Simulation summary

Calculations on the Ti_{Cu}⁰ defect in Ga2CuNiIr2Ti2 (No. 115) (relative to the pure elements, supercell of 32 atoms) with r²SCAN+SOC yield a defect formation energy of -0.68 eV.
With MACE-MPA-0 (machine-learned potential), we obtain for In2Mg2Ca2Ba (No. 166) an elastic constant C44 of 18.39 GPa, a Poisson's ratio (Hill average) of 0.219, a longitudinal speed of sound in a polycrystal of 3.671 km/s, a transverse speed of sound in a polycrystal of 2.202 km/s and an elastic Debye temperature of 226.7 K.